Computed values

Compound & Symmetry & System & Method & Remark & Defect formation enthalpy ΔH$_{f}$ [eV] \\
\hline
barium chloride (BaCl$_{2}$) & No. 62 & neutral chlorine vacancy defect (3-fold site), 24-atom cell, Cl-rich & SevenNet-l3i5 (machine-learned potential) & - & 3.05 \\
Ga4AlPSb4 & Cm & neutral F interstitial, 30-atom cell, from the pure elements & DFT (LDA) & doubtful: it includes the strain energy of another functional's geometry & -3.54 \\
MoSi3C4 & P3m1 & neutral Mo vacancy, 32-atom cell, from the pure elements & DFT (LDA) & doubtful: it includes the strain energy of another functional's geometry & 3.19 \\
willemite-II silicon nitride & No. 220 & neutral silicon vacancy defect, 28-atom cell, N-rich & DFT (PBE) & doubtful & 7.92 \\
ordered Ta$_{0.5}$Nb$_{0.5}$P & No. 8 & neutral phosphorus on the tantalum site (site 1 of 3), 36-atom cell, from the pure elements & MACE-MPA-0 (machine-learned potential) & - & 2.98 \\
Mg2Ag3In3 & P-6m2 & neutral Ag interstitial, 24-atom cell, from the pure elements & DFT (PBE) & - & 1.02 \\
ordered Hf$_{0.5}$Zr$_{0.5}$S$_{1.5}$Te$_{0.5}$ & - & neutral tellurium on the sulfur site (site 2 of 3) in a sheet, 36-atom cell, from the pure elements & MACE-MPA-0 (machine-learned potential) & - & 0.99 \\
cesium iodate (CsIO$_{3}$) & No. 160 & neutral oxygen vacancy defect, 35-atom cell, from the pure elements & MACE-MPA-0 (machine-learned potential) & - & 1.89 \\
AlCuNi & No. 156 & neutral copper on the nickel site, 27-atom cell, from the pure elements & PET-OMat-S (machine-learned potential) & - & 0.25 \\
Y3AlN4 & P-43m & neutral Al vacancy, 32-atom cell, from the pure elements & SevenNet-l3i5 (machine-learned potential) & - & 5.22 \\
ordered GeS$_{0.5}$Se$_{0.5}$ & - & neutral sulfur on the selenium site in a sheet, 36-atom cell, from the pure elements & DFT (LDA) & - & -0.38 \\
ordered Ge$_{0.5}$Si$_{2.5}$N$_{4}$ & No. 82 & neutral silicon vacancy defect (site 2 of 2), 28-atom cell, from the pure elements & DFT (r2SCAN) & doubtful: it includes the strain energy of another functional's geometry & 10.48 \\
ordered Cd$_{0.8}$Hg$_{0.2}$S & No. 8 & neutral sulfur vacancy defect (site 3 of 5), 30-atom cell, from the pure elements & PET-OMAD-S (machine-learned potential) & - & 2.10 \\
Si$_{4}$C$_{3}$Ge & No. 38 & neutral germanium vacancy defect, 32-atom cell, from the pure elements & PET-OMat-S (machine-learned potential) & - & -0.67 \\
Nb$_{3}$Ba$_{2}$KO$_{9}$ & No. 164 & neutral niobium vacancy defect (site 1 of 2), 30-atom cell, from the pure elements & DFT (PBEsol) & doubtful & 7.15 \\
ordered TiS$_{1.5}$Se$_{0.5}$ & No. 156 & neutral sulfur on the selenium site, 24-atom cell, from the pure elements & PBE+D3(BJ) & - & -0.42 \\
MnMg$_{14}$Ca & No. 38 & neutral carbon at an interstitial site, 32-atom cell, from the pure elements & PET-OMat-S (machine-learned potential) & - & 0.55 \\
GeSb2Se2Te2 & R3m & neutral Te vacancy (6-fold site), 28-atom cell, from the pure elements & DFT (r2SCAN) & doubtful: it includes the strain energy of another functional's geometry & 1.62 \\
wurtzite GaN & P63mc & neutral F interstitial, under +1% of biaxial strain in the (0001) plane, 36-atom cell, N-rich & PBE+D3 & doubtful: it includes the strain energy of another functional's geometry & 1.13 \\
1T-TiSe2 & P-3m1 & neutral Se interstitial, 27-atom cell, Ti-rich & PBE+D3(BJ) & - & 4.30 \\
GaAlNAs & P3m1 & neutral N vacancy, 36-atom cell, from the pure elements & r2SCAN+D3(BJ) & doubtful: it includes the strain energy of another functional's geometry & 2.03 \\
CuSrSb & No. 194 & neutral copper vacancy defect, 24-atom cell, from the pure elements & PET-MAD-S 1.6 (machine-learned potential) & - & 0.39 \\
zinc-blende indium arsenide & - & neutral indium vacancy defect, 32-atom cell, In-rich & DFT (PBE) & - & 3.40 \\
PtAu & R-3m & neutral Au interstitial, 32-atom cell, Au-rich & DFT (r2SCAN) & doubtful: two programs disagree under PBEsol & 5.42 \\
Zr$_{3}$CN & No. 161 & neutral zirconium vacancy defect, 30-atom cell, from the pure elements & DFT (PBE) & - & 4.23 \\
TiZr$_{2}$N$_{3}$ & No. 139 & neutral titanium vacancy defect, 30-atom cell, from the pure elements & DFT (r2SCAN) & - & 1.82 \\
Co$_{4}$ZrSc & No. 216 & neutral scandium on the cobalt site, 24-atom cell, from the pure elements & DFT (LDA) & doubtful: it includes the strain energy of another functional's geometry & 1.09 \\
C15 HfZn2 & Fd-3m & neutral Hf vacancy, 24-atom cell, Zn-rich & DFT (PBEsol) & doubtful: it includes the strain energy of another functional's geometry & 1.68 \\
lanthanum yttrium oxide (LaYO$_{3}$) & No. 1 & neutral oxygen vacancy defect (site 7 of 9), 30-atom cell, from the pure elements & MACE-MPA-0 (machine-learned potential) & - & 6.33 \\
gallium fluoride (GaF$_{3}$) & No. 167 & neutral copper at an interstitial site, 32-atom cell, F-rich & DFT (PBEsol) & doubtful: it includes the strain energy of another functional's geometry & 3.13 \\
Hf3ZrO8 & P2/m & neutral Li interstitial, 24-atom cell, from the pure elements & DFT (PBEsol) & - & 0.07 \\
3C-silicon carbide & No. 216 & neutral carbon self-interstitial, 54-atom cell, C-rich & DFT (PBE) & doubtful: it includes the strain energy of another functional's geometry & 7.67 \\